Simulation summary

- LaRhPtAs2 [P4/nmm]: r2SCAN meta-GGA shear modulus 51.1 GPa, Young's modulus 136 GPa, Poisson ratio 0.34, density 10.1 g/cm³, hydrostatic bulk modulus 138 GPa, universal anisotropy index 0.18
- Mg2Pd2Zn3 [C2/m]: r2SCAN meta-GGA shear modulus 35.0 GPa, Young's modulus 94.1 GPa, Poisson ratio 0.34, density 7.15 g/cm³, hydrostatic bulk modulus 100 GPa, universal anisotropy index 6.4
- Zn4Ni5Nb [No. 123]: r2SCAN meta-GGA shear modulus 69.0 GPa, Young's modulus 183 GPa, Poisson ratio 0.33, density 8.92 g/cm³, hydrostatic bulk modulus 177 GPa, universal anisotropy index 2.4
- AlPt3Fe2 [No. 65]: r2SCAN meta-GGA shear modulus 92.2 GPa, Young's modulus 242 GPa, Poisson ratio 0.31, density 14.3 g/cm³, hydrostatic bulk modulus 212 GPa, universal anisotropy index 0.44
- C12H11Br2NO2 [No. 2]: r²SCAN+rVV10 shear modulus 6.1 GPa, Young's modulus 15.8 GPa, Poisson ratio 0.31, density 2.05 g/cm³, hydrostatic bulk modulus 12.8 GPa, universal anisotropy index 2.6
- WInLaO6 [No. 163]: r2SCAN meta-GGA shear modulus 48.0 GPa, Young's modulus 129 GPa, Poisson ratio 0.34, density 6.89 g/cm³, hydrostatic bulk modulus 125 GPa, universal anisotropy index 0.85
- YRuIrGa2 [I-4m2]: r2SCAN meta-GGA shear modulus 38.5 GPa, Young's modulus 106 GPa, Poisson ratio 0.37, density 9.72 g/cm³, hydrostatic bulk modulus 137 GPa, universal anisotropy index 1.4
- RuCaO3 [No. 63]: r2SCAN meta-GGA shear modulus 92.3 GPa, Young's modulus 236 GPa, Poisson ratio 0.28, density 5.63 g/cm³, hydrostatic bulk modulus 173 GPa, universal anisotropy index 0.49